Calculated properties

crystal	symmetry	method	result	experiment
orthorhombic ScNiSn	#62	r²SCAN	unscreened plasma energy of free electrons 3.62 eV; least unscreened plasma energy over polarisations 3.12 eV; lowest plasmon 15.44 eV; sunlight absorbed by an opaque piece 49 %; daylight through a 10 nm film 29 %; width of hyperbolic range 0.00 eV	-
dhcp aluminum	-	r²SCAN	unscreened plasma energy of free electrons 11.32 eV; least unscreened plasma energy over polarisations 11.06 eV; lowest plasmon 16.03 eV; plasmonic quality −ε1/ε2 at 633 nm 2.9; sunlight absorbed by an opaque piece 8 %; daylight through a 10 nm film 8 %	Al (Fm-3m): plasma energy 14.76 eV (Drude parameter)
monoclinic Y$_{4}$Mg$_{3}$Ni$_{2}$	#10	r²SCAN	unscreened plasma energy of free electrons 2.96 eV; least unscreened plasma energy over polarisations 2.05 eV; lowest plasmon 12.20 eV; plasmonic quality −ε1/ε2 at 633 nm 0.30; sunlight absorbed by an opaque piece 40 %; daylight through a 10 nm film 32 %	-
Sr2Au2Ge3	Cmcm	r²SCAN	unscreened plasma energy of free electrons 3.46 eV; least unscreened plasma energy over polarisations 2.69 eV; lowest plasmon 12.89 eV; sunlight absorbed by an opaque piece 50 %; daylight through a 10 nm film 24 %; width of hyperbolic range 0.00 eV	-
tetragonal Ba$_{2}$In$_{5}$Ge$_{3}$	#115	r²SCAN	unscreened plasma energy of free electrons 4.06 eV; least unscreened plasma energy over polarisations 1.04 eV; lowest plasmon 11.00 eV; plasmonic quality −ε1/ε2 at 633 nm 0.10; sunlight absorbed by an opaque piece 36 %; daylight through a 10 nm film 18 %	-
orthorhombic Ag$_{5}$Ga$_{2}$Sn	#71	r²SCAN	unscreened plasma energy of free electrons 6.91 eV; least unscreened plasma energy over polarisations 6.32 eV; lowest plasmon 10.14 eV; plasmonic quality −ε1/ε2 at 633 nm 1.4; sunlight absorbed by an opaque piece 20 %; daylight through a 10 nm film 21 %	-
cubic TaFe$_{4}$Ga	#216	r²SCAN	unscreened plasma energy of free electrons 2.79 eV; lowest plasmon 17.11 eV; plasmonic quality −ε1/ε2 at 633 nm 0.01; sunlight absorbed by an opaque piece 41 %; daylight through a 10 nm film 18 %; mean interband ε2 from 800 to 2500 nm 46	-
orthorhombic Y$_{2}$Cu$_{3}$	#63	r²SCAN	unscreened plasma energy of free electrons 3.86 eV; least unscreened plasma energy over polarisations 3.01 eV; lowest plasmon 12.64 eV; plasmonic quality −ε1/ε2 at 633 nm 1.3; sunlight absorbed by an opaque piece 31 %; daylight through a 10 nm film 44 %	-
orthorhombic CoZnGa$_{4}$	#72	r²SCAN	unscreened plasma energy of free electrons 3.62 eV; least unscreened plasma energy over polarisations 3.27 eV; lowest plasmon 14.26 eV; sunlight absorbed by an opaque piece 40 %; daylight through a 10 nm film 18 %; width of hyperbolic range 0.00 eV	-
tetragonal SrNiPtGe$_{2}$	#119	r²SCAN	unscreened plasma energy of free electrons 5.08 eV; least unscreened plasma energy over polarisations 4.86 eV; lowest plasmon 14.13 eV; plasmonic quality −ε1/ε2 at 633 nm 0.01; sunlight absorbed by an opaque piece 43 %; daylight through a 10 nm film 40 %	-
monoclinic Ca$_{3}$Pd$_{7}$Ga$_{4}$	#12	r²SCAN	unscreened plasma energy of free electrons 3.19 eV; least unscreened plasma energy over polarisations 2.45 eV; lowest plasmon 11.41 eV; plasmonic quality −ε1/ε2 at 633 nm 0.39; sunlight absorbed by an opaque piece 37 %; daylight through a 10 nm film 30 %	-
tetragonal LiSc$_{3}$Ru$_{2}$	#123	r²SCAN	unscreened plasma energy of free electrons 4.47 eV; least unscreened plasma energy over polarisations 3.95 eV; lowest plasmon 11.85 eV; plasmonic quality −ε1/ε2 at 633 nm 0.01; sunlight absorbed by an opaque piece 46 %; daylight through a 10 nm film 33 %	-